{"compound": "AlS4", "space_group": "I41/amd, tetragonal", "method": "r2SCAN meta-GGA", "net magnetic moment μ [μ_B/atom]": 0.00}
{"compound": "SrZn(SCN)4", "space_group": "C2, monoclinic", "method": "r2SCAN meta-GGA", "net magnetic moment μ [μ_B/atom]": 0.00}
{"compound": "Li3SrMg4Pt2", "space_group": "R-3m, rhombohedral", "method": "r2SCAN meta-GGA", "net magnetic moment μ [μ_B/atom]": 0.00}
{"compound": "YAgMgS3", "space_group": "P3m1", "method": "DFT (PBEsol)", "net magnetic moment μ [μ_B/atom]": 0.00}
{"compound": "Pd2PtCd", "space_group": "P4/mmm, tetragonal", "method": "r2SCAN meta-GGA", "net magnetic moment μ [μ_B/atom]": 0.00}
{"compound": "La6IrCu", "space_group": "Amm2, orthorhombic", "method": "r2SCAN meta-GGA", "net magnetic moment μ [μ_B/atom]": 0.17}
{"compound": "Mn3SnTe4", "space_group": "R-3m, rhombohedral", "method": "r²SCAN+rVV10", "net magnetic moment μ [μ_B/atom]": 0.00}
{"compound": "CaOsAsF", "space_group": "P4/nmm", "method": "r2SCAN meta-GGA", "net magnetic moment μ [μ_B/atom]": 0.00}
{"compound": "CaB8O6", "space_group": "P-3, trigonal", "method": "r2SCAN meta-GGA", "net magnetic moment μ [μ_B/atom]": 0.00}
{"compound": "Hg2SO4", "space_group": "Pmma, orthorhombic", "method": "r²SCAN+D4", "net magnetic moment μ [μ_B/atom]": 0.00}
{"compound": "LiI·H2O", "space_group": "Pmma, orthorhombic", "method": "rev-vdW-DF2", "net magnetic moment μ [μ_B/atom]": 0.00}
{"compound": "KZnP", "space_group": "P63/mmc, hexagonal", "method": "r²SCAN+rVV10", "net magnetic moment μ [μ_B/atom]": 0.00}